{"compound": "coesite (SiO2)", "space_group": "C2/c", "system": "Mg substituting for Si (site 2 of 2), 1 in 8", "method": "DFT (PBEsol)", "net spin moment of the cell [μB]": 2, "largest spin moment on one atom [μB]": 0.360}
{"compound": "TaVB4", "space_group": "P6/mmm", "system": "(11-20) surface, 4.6 Å film", "method": "r²SCAN+D3(BJ)-ATM+SOC", "surface energy [J/m2]": 3.3}
{"compound": "Rb2ZrF6", "space_group": "P-3m1", "system": "Cl substituting for F, 1 in 18", "method": "HSE06 hybrid DFT", "calculated widest gap near the Fermi level [eV]": 7.333, "calculated gap between filled and empty levels [eV]": 7.333}
{"compound": "Zr2TaTe6", "space_group": "C2/m", "system": "atomically thin sheet, 1 layer", "method": "PET-OMat-S (machine-learned potential)", "remark": "doubtful: it includes the strain energy of another functional's geometry", "energy of formation [eV/atom]": -0.7}
{"compound": "HfMo2N3(10-10) surface", "space_group": "P6322", "system": "4.3 Å film", "method": "HSE06 hybrid DFT", "work function [eV]": 3.3}
{"compound": "AgAl", "space_group": "I4mm", "system": "neutral Ag vacancy (site 2 of 4), 24-atom cell, Al-rich", "method": "r2SCAN meta-GGA", "defect formation energy [eV]": 0.7}
{"compound": "WFePd6", "space_group": "P4/mmm", "method": "PBEsol+DMFT", "largest lasting moment of a d shell in the paramagnet [μB]": 2.946, "largest instantaneous moment of a d shell [μB]": 3.017}
{"compound": "BaTiF6", "space_group": "R-3m", "system": "(11-20) surface, 3.7 Å film", "method": "r2SCAN meta-GGA", "electron affinity [eV]": 4.0}
{"compound": "KNa2P(100) surface", "space_group": "Pmmn", "system": "9.8 Å film", "method": "PBEsol+D3(BJ)", "remark": "doubtful: it includes the strain energy of another functional's geometry", "surface energy [J/m2]": 0.7}
{"compound": "ZnSbI", "space_group": "Cmcm", "system": "atomically thin sheet, 1 layer", "method": "PBEsol+D3(BJ)", "ionization energy [eV]": 4.6}
{"compound": "SrCaHgAs2(110) surface", "space_group": "Cmc21", "system": "12.7 Å film", "method": "HSE06 hybrid DFT", "surface energy [J/m2]": 0.9}
{"compound": "La3Al3Ga", "space_group": "Imm2", "method": "PET-MAD-S 1.6 (machine-learned potential)", "remark": "doubtful: it relaxed to a cell whose proportions differ from the given one's by over 8%", "transverse speed of sound in a polycrystal [km/s]": 2.090, "elastic Debye temperature [K]": 232.3}
{"compound": "Zn2Ge2SbP3", "space_group": "C2", "method": "DFT (PBEsol)", "hole mass (harmonic mean over directions) [m_e]": 0.154, "shear modulus (Hill average) [GPa]": 43.59, "Young's modulus (Hill average) [GPa]": 109.1, "highest zone-centre vibration of the computed cell [cm⁻¹]": 366.1, "energy of mixing from ZnGeP2 and ZnGeSb2 in the I-42d structure [meV/atom]": 35.03, "Poisson's ratio (Hill average)": 0.251}
{"compound": "NaCl-type YSe(001) surface", "system": "8.5 Å film", "method": "r2SCAN meta-GGA", "surface energy [J/m2]": 0.5}
{"compound": "MgAg2InF7 weberite", "system": "substitutional mercury on the indium site, 1 in 4", "method": "BEEF-vdW", "net spin moment of the cell [μB]": 0.999, "largest spin moment on one atom [μB]": 0.322}
{"compound": "Ca2NbN3(001) surface", "space_group": "C2/c", "system": "5.3 Å film", "method": "HSE06 hybrid DFT", "calculated band gap [eV]": 2.7}